First-principles data

r2SCAN + SOC gives holes in CaZnAsF (P4/nmm) a thermoelectric power at 300 K and a carrier density of 1e+18 cm⁻³ of 574 μV K⁻¹, a thermoelectric power at 300 K and a carrier density of 1e+19 cm⁻³ of 380 μV K⁻¹, a thermoelectric power at 300 K and a carrier density of 1e+20 cm⁻³ of 213 μV K⁻¹ and a thermoelectric power at 300 K and a carrier density of 1e+21 cm⁻³ of 67 μV K⁻¹.

r2SCAN + SOC predicts that mobile electrons in zinc hydroxyfluoride (Zn(OH)F) (#62) has a thermoelectric power at 300 K and a carrier density of 1e+18 cm⁻³ of -379 μV K⁻¹, a thermoelectric power at 300 K and a carrier density of 1e+19 cm⁻³ of -190 μV K⁻¹ and a thermoelectric power at 300 K and a carrier density of 1e+20 cm⁻³ of -57 μV K⁻¹.